DFT results

Calculations on antipolar orthorhombic (Pbca) HfO2 (clamped to the polar phase's (011) plane at 0% biaxial strain, in its own lowest orientation) with r2SCAN+rVV10 yield a mean net Bader charge of Hf of 2.73 e and a mean net Bader charge of O of -1.37 e.